[PBEsol] BaHfNi4Al6 in P6/mmm, No. 191, Pt at the Ni position (site 1 of 2), sublattice concentration 1/12: lattice constant a = 5.289 Å, lattice constant c = 7.964 Å, mean distance from the doped site to its 6 nearest neighbours = 2.599 Å, change in volume per atom = 1.082 %